Q: What does DFT (r2SCAN) give for rhombohedral Zr7C3N4 [R-3m] (-1.5% uniaxial strain along [11-20], other dimensions held)?
A: The average nearest-neighbor distance is 2.282 angstrom, the shortest C nearest-neighbour distance is 2.274 angstrom and the first-shell C bond distance (max.) is 2.354 angstrom.

Task: estimate the DFT (r2SCAN) result for tetragonal MgSc2GeN4 [I-42m] (-1.5% uniaxial strain along [100]).
Answer: atomic volume 13.2 Å3/atom

Q: What does CHGNet 0.3.0 (machine-learned potential) give for tetragonal La3Pd2O7 [I4/mmm]?
A: The atomic volume is 14.1 Å3/atom.

Q: What does r2SCAN+rVV10 give for orthorhombic Y8C2BiPb3 [Amm2] (+0.8% biaxial strain in the (001) plane)?
A: The calculated band-gap energy is 0.00 eV.

Q: What does BEEF-vdW give for 1T''-VTe2 [C2/m] (+1% biaxial strain in the (010) plane)?
A: The N(E) within ~0.2 eV of E_F is 0.630 states/eV per atom, the strain-induced change in total energy is 0.997 meV atom⁻¹ and the average in-plane normal stress (+ tensile, − compressive) is 0.657 GPa.

In experiments on SiC (phase not stated), the formation enthalpy is -65.3 kJ/mol, or -0.338 eV/atom (298 K, marked uncertain).
Q: What does hybrid DFT (HSE06) give for SiC [P-4m2] (remark: doubtful: it includes the strain energy of another functional's geometry)?
A: The ΔH_f is 0.61 eV atom⁻¹.

Q: What does PET-OMat-S (machine-learned potential) give for trigonal WSi7C8 [P3m1]?
A: The compression modulus is 212 GPa.

Q: What does SCAN+rVV10 give for tetragonal CaBiSe2F [P4/nmm]?
A: The strong-absorption onset (α = 10 μm⁻¹) is 0.954 eV, the reflectance at 589 nm is 50.48 %, the refractive index n (λ = 589 nm) is 2.412, the optical constant k at λ = 589 nm is 2.800, the refractive index n (λ = 193 nm) is 1.527 and the optical constant k at λ = 193 nm is 1.749.